Formula & System & Functional & Remark & Energy relative to 0.875 perovskite BaTiO3 + 0.125 perovskite NdAlO3 [meV per formula unit] \\
\hline
perovskite BaTiO3 with 1 Nd for Ba and 1 Al for Ti in 8 formula units & one quasi-random cell, stress-free & DFT-LDA & not checked against measurements & 100.1 \\